monoclinic BPt2Rh in #8
functional: DFT-r2SCAN
Fermi-level density of states: 0.61 per eV per atom

Zr2Ti4Au3N3 in C2/c
functional: DFT-r2SCAN
Fermi-level density of states: 0.52 per eV per atom

tetragonal HfTi2Zn in #123
functional: DFT-r2SCAN
Fermi-level density of states: 0.79 per eV per atom

cubic CaIr4La in #216
functional: DFT-r2SCAN
Fermi-level density of states: 1.06 per eV per atom